DFT results

DFT-LDA run on hafnium zirconium nitride Hf3Zr4N7 (C2/m) finished: density of states within about 0.4 eV of the Fermi energy = 0.317 states/eV per atom
PET-OMAD-S (machine-learned potential) run on NbW6Mo5 intermetallic (Immm) finished: average volume per atom = 15.7 A^3/atom